Simulation summary

## Co2Al2Si in P-3m1, (01-11) surface, no spin
r2SCAN results
E_vac − EF: 4.58 eV

## Bi3 Hf1 Zr2 in Cmcm, (010) facet
the study of adsorption in HSE06 (starting from r2SCAN's structures) results
H adsorption energy (HSE06): -0.97 eV

## As1 Ti2 in I4/mmm
r2SCAN results
elastic shear modulus: 66 GPa
Young's modulus: 172 GPa

## Pd15 Pt1 Sn4 in P4/mmm
r2SCAN results
cell volume per atom: 15.8 Å3/atom

## Al2 Ca5 Sb6 in Pbam
r2SCAN+rVV10 results
minimum anti-site pair energy: 2.27 eV

## O5 S1 Sn1 in C2/c
r2SCAN results
total magnetic moment per atom: 0.00 μ_B/atom

## Pd4 Se1 in P-421c, (112) facet
r2SCAN results
remark: on the Pd side of (112), next to Pd
energy barrier for H2O dissociation from the molecularly adsorbed state (r²SCAN): 0.98 eV
dissociative adsorption barrier of gas-phase H2O (r2SCAN): 0.50 eV
E_ads(dissociated H2O, adjacent fragments, r2SCAN): -0.10 eV
transition-state (TS) energy for H2O splitting at the r2SCAN level: 0.498 eV

## Ge1 In1 Ni2 in P21/m
r2SCAN results
root mean square Fermi velocity: 7.33 10⁵ m/s
plasma frequency for light polarized along a: 7.19 eV
Drude plasma frequency for E ∥ b: 4.93 eV
plasma frequency ωp along c: 5.71 eV

## C3 Nb1 Ti2 in Pnma
PBEsol results
elastic shear modulus: 209 GPa
Young's modulus: 505 GPa

## Sn3 Zr5 in P63/mcm, (11-22) facet
LDA results
γ_surf: 1.77 J m-2

## Be7 Bi1 Cd24 Se32 in P-43m
PBEsol results
total magnetic moment per atom: 0.00 μ_B/atom

## disilicon dinitride oxide in Cmc21
HSE06 results
calculated Eg (direct): 6.60 eV

## monoclinic Gd2MoO6, (110) facet
r2SCAN+U+rVV10 results
γ_surf: 1.15 J m-2

## Ba3 Cl2 In2 O5 in I4/mmm
G0W0@r2SCAN results
calculated G0W0 band gap: 3.51 eV

## ThFe2Ge2 in I4/mmm
r2SCAN results
density: 9.21 g/cm^3
energy above the convex hull of competing phases: -7 meV/atom
atomization energy per atom: 5.03 eV atom⁻¹
N(EF): 0.35 per eV per atom

## Hf1 O6 Ti2 in Pbcn, (311) facet
r2SCAN results
γ_surf: 1.20 J m-2

## Ga2 Lu1 Ni1 in Cmcm, (010) facet
RPBE results
remark: on (010), C next to Lu, O to Ga and Lu, at a higher saddle than the lowest, with the bond at 1.64 Å
DFT-RPBE transition state energy for dissociative chemisorption of CO2: -0.22 eV

## manganese aluminum germanide in Imm2
r2SCAN results
elastic shear modulus: 67 GPa
Young's modulus: 159 GPa

## Ca2HgZnS4 in I-42m
r2SCAN results
cell volume per atom: 26.5 Å3/atom

## Ag1 Ga1 Ge1 Se4 in I-4, (114) facet
r2SCAN+rVV10 results
γ_surf: 0.64 J m-2

## lithium orthogermanate in Cmcm, neutral vacant oxygen site, oxygen-rich environment
HSE06 results
E_f: 4.58 eV

## Cr7 Nd8 O24 Y1 in P-1
r2SCAN+U results
cell volume per atom: 12.0 Å3/atom

## 2H-tungsten diselenide, substitutional arsenic impurity at the selenium site
a hydrogen-like model (on r2SCAN+rVV10's band mass) results
remark: a hydrogen-like estimate
trap depth of the deepest defect level, relative to the nearest band edge: 0.09 eV
dopant acceptor ionization energy EA − EV: 0.09 eV

## Ca1 Cu2 Pd3 in P6/mmm, face: (0 0 1)
r2SCAN results
area fraction of {0001} facets in the Wulff shape: 5.9 %

## Cu1 Ga1 S4 Sn1 in I-4
HSE06 results
calculated Eg (direct): 2.09 eV
calculated SOC-corrected band gap: 2.09 eV

## Cu4 Si1 in I4/m
PBEsol results
heat of formation: -0.09 eV atom⁻¹

## Cu4 Mn1 Te4 in I-42m
r2SCAN results
total magnetic moment per atom: 0.41 μ_B/atom

## Rb3SnBr6 in R-3
TASK results
calculated band gap: 1.00 eV

## rocksalt mercury polonide, (100) facet
r2SCAN results
γ_surf: 0.21 J m-2

## In31MoTe16Se32 in Cm
r2SCAN+rVV10 results
density: 5.08 g/cm^3
energy above the convex hull of competing phases: 42 meV/atom
atomization energy per atom: 3.23 eV atom⁻¹

## Bi2Si3O9 in P63/m
HSE06 results
calculated band gap: 5.03 eV

## Au10In3 in P63/m
r2SCAN results
elastic shear modulus: 18 GPa
Young's modulus: 52 GPa